Calculated properties

YAu2In2 in I4/mmm; PBEsol; DOS within ~0.2 eV of EF: 0.469 states/eV per atom; Drude plasma energy ħω_p averaged over directions: 5.741 eV; ωp (basal plane): 6.239 eV; bare c-axis plasma frequency ωp,c: 4.584 eV; orientationally averaged ρλ figure of merit: 12.67 10⁻¹⁶ Ω m²; in-plane ρλ product: 10.81 10⁻¹⁶ Ω m²
AsB2Sb in #160, -3% uniaxial strain parallel to [1-100]; r²SCAN; average transverse strain: 0.456 %
HfRhPdAg intermetallic in #47; HSE06; volume per atom: 16.1 Å³/atom
Heusler ScPd2In in Fm-3m; HISS; computed band-gap energy: 0.00 eV
1T-VSe2 in P-3m1; rVV10; net magnetization: 0.26 μB per atom
LaAu2Sn2 in I4/mmm; PBEsol; DOS within ~0.2 eV of EF: 0.325 states/eV per atom
BaPdP (barium palladium phosphide) in #194, at the lattice parameters of BaCuP; WC; computed band-gap energy: 0.00 eV
GeTe in #63; LDA (remark: doubtful: it relaxed to a cell whose proportions differ from the given one's by over 8%; without LO-TO splitting); highest-frequency Γ mode without LO–TO splitting: 262 cm-1; vs measured: GeTe (rhombohedral, R3m): highest zone-centre phonon 122 cm⁻¹ (A1 mode, Raman)
AlLiO8S2 in #12; r2SCAN+D3(BJ); formation enthalpy: -2.06 eV/atom
MoW3 in Immm, +1% biaxial strain in the (010) plane; HSE06; volume per atom: 15.9 Å³/atom
BrHfN in #129; r²SCAN; computed minimum direct band gap: 2.967 eV
PbOsF6 (lead osmium fluoride) in #148; r²SCAN (remark: doubtful: the run may have ended in a false, metastable or unconverged electronic or spin state); formation enthalpy: -2.11 eV/atom
SrPtMg2Si in I4mm; PBEsol; elastic constant C33: 107.6 GPa; elastic constant C44: 27.54 GPa; Drude plasma energy ħω_p averaged over directions: 4.525 eV; ωp (basal plane): 3.487 eV; bare c-axis plasma frequency ωp,c: 6.091 eV; orientationally averaged ρλ figure of merit: 17.07 10⁻¹⁶ Ω m²
NiAg5 intermetallic in #65, +0.75% isotropic strain within the (001) plane; EAM (force field); volume per atom: 16.3 Å³/atom
B2 PdAl in Pm-3m, +1.12% shear strain between [110] and [001]; AM05 (remark: without LO-TO splitting); highest-frequency Γ mode without LO–TO splitting: 252 cm-1
Pb3S4SeSn2 in #160, -0.8% isotropic strain within the (0001) plane; PBEsol (remark: without LO-TO splitting); highest-frequency Γ mode without LO–TO splitting: 233 cm-1